First-principles data

crystal  symmetry  case  experiment  theory  remark  result
MnB2GeO6  R-3  Cd substitutional on B, 1 in 8  -  MS-PBEl  -  total spin magnetic moment of the cell 19 μB; max. atomic spin moment m_s 4.582 μB
BaPdZn2  Cmcm  Ag substituting for Pd, 1 in 8  -  PBEsol  -  substitution energy E_sub 1.01 eV
Co3Ti7  P6_3mc  neutral Ti-on-Co antisite, 40-atom cell  -  r²SCAN  -  density of states within about 0.4 eV of the Fermi energy 1.120 states/eV per atom
CuPt3  -  film, in (110) orientation,, about 10 Å thick ({100} on the underlying cubic axes), with Ti for the outermost Pt  -  r²SCAN  -  E_vac − E_F 4.05 eV
CuAu-type copper indium sulfide  -  Sb substitutional on In, 1 in 8  undoped CuInS2 (chalcopyrite, I-42d): band gap 1.5 eV  r²SCAN  -  calculated largest eigenvalue gap in the neighborhood of the Fermi level 0.755 eV; calculated occupied-unoccupied gap 0.755 eV
SnAg5Pd6  P2/m  neutral Pd-on-Ag antisite (next to 4 Ag and 8 Pd), 24-atom cell  -  WC  -  density of states within about 0.4 eV of the Fermi energy 0.418 states/eV per atom
Zn5VHf6  Cmmm  (0 1 0) surface plane, 13.9 Å film  -  SevenNet-0 (machine-learned potential)  -  surface formation energy 1.52 J m-2
PdEuKO3  C2/m  (1 0 0) surface plane, 6.3 Å film  -  PBEsol  -  E_vac − E_F 3.02 eV
In8N5P3  Pm  neutral Cu interstitial, 32-atom cell, from the pure elements  -  PBEsol  -  ΔE_f 0.92 eV
Zr5Ru4Ni  P4/mmm  (101) surface, 9.5 Å film  -  PET-OMat-S (machine-learned potential)  -  surface formation energy 2.14 J m-2
IrCuLaGe2  I-4m2  Rh substitutional on Ir, 1 in 5  -  PBEsol  -  density of states within about 0.4 eV of the Fermi energy 0.647 states/eV per atom
Ag3W5  Immm  (1 0 0) surface plane, 8.3 Å film  -  r²SCAN  -  density of states within about 0.2 eV of the Fermi energy 0.766 states/eV per atom
HfTl2Se3  P2_1/m  (0 1 0) surface plane, 7.9 Å film  -  HSE06  -  calculated smallest valence-to-conduction band gap at the same k-point 2.740 eV
Pt3Ti3Sc2Y  Amm2  -  -  r²SCAN  -  mean atomic volume 19.2 Å³/atom
AlZr3Se  Cmcm  -  -  HSE06  -  calculated energy gap 0.00 eV
Cu2YMg4  R-3m  -  -  r²SCAN  -  density of states within about 0.2 eV of the Fermi energy 0.323 states/eV per atom
CoRhMg2Sb2  C2/c  Ir substitutional on Rh, 1 in 4  -  PBEsol+DMFT  -  largest local d moment surviving at long times in the paramagnet 0.609 μB; maximum instantaneous local moment of a d shell 1.424 μB
BeSrSbH  P3m1  Sn substitutional on Sb, 1 in 9  -  SCAN  doubtful: it includes the strain energy of another functional's geometry  substitution energy E_sub 1.66 eV
NbMoNi2Al4  P-4m2  neutral Al-on-Ni antisite, 32-atom cell  -  r²SCAN  -  density of states within about 0.4 eV of the Fermi energy 0.742 states/eV per atom
Cu5Rh4  I4/mmm  neutral vacancy on the Cu sublattice (next to 4 Cu and 8 Rh), 27-atom cell  -  r2SCAN+rVV10+SOC  -  density of states within about 0.4 eV of the Fermi energy 1.084 states/eV per atom
ordered RaI0.5Br3.5  P1  -  -  MS2  doubtful: it includes the strain energy of another functional's geometry  ΔE_mix vs. P-1 RaI4 and P-1 RaBr4 -33.32 meV atom⁻¹
AuAg2In2  Fmm2  -  -  r²SCAN  -  density of states within about 0.4 eV of the Fermi energy 0.290 states/eV per atom
InSc4GeC2  P-6m2  (11-20) surface plane, 4.9 Å film  -  r²SCAN  -  average nearest-neighbor distance ⟨d_NN⟩ 2.323 Å; film thickness (nucleus to nucleus) 3.145 Å; shortest interatomic contact 2.121 Å
K2NiF4-type C2S  -  -  -  r²SCAN  -  calculated largest eigenvalue gap in the neighborhood of the Fermi level 4.877 eV; calculated occupied-unoccupied gap 4.877 eV
Sc5SiS4  I4/m  -  -  MACE-MPA-0 (machine-learned potential)  -  mean atomic volume 18.1 Å³/atom
Pd2Te3  -  (10-10) film, about 11 Å thick, with Se for the outermost Te  -  r²SCAN  -  E_vac − E_F 5.22 eV
SbSeCl  P3m1  free-standing 2D crystal, 4 layers  -  LDA  doubtful  E_vac − E_F 4.71 eV
VHf2Se3Te3  Cm  -  -  vdW-DF-cx  doubtful: it includes the strain energy of another functional's geometry  E_f -0.88 eV per atom
Al8Fe4La  I4/mmm  neutral vacancy on the Fe sublattice, 26-atom cell  -  HSE06  -  density of states within about 0.4 eV of the Fermi energy 0.303 states/eV per atom; spin polarization ratio near the Fermi energy -20.09 %; total spin magnetic moment of the cell 17.47 μB; max. atomic spin moment m_s 2.815 μB
copper iron tin sulfide  I-42m  -  -  r²SCAN  not the ground state  max. atomic spin moment m_s 3.318 μB
V2TaTiO6  R3  neutral Ta-on-vanadium antisite (site 1 of 2), 40-atom cell  -  r2SCAN+D3(BJ)-ATM  doubtful  density of states within about 0.4 eV of the Fermi energy 0.288 states/eV per atom; spin polarization ratio near the Fermi energy -33.57 %; total spin magnetic moment of the cell 14.01 μB; max. atomic spin moment m_s 2.031 μB
GaBNP  P3m1  (11-20) surface, 4.8 Å film  -  r2SCAN+D4  -  ionisation energy 5.59 eV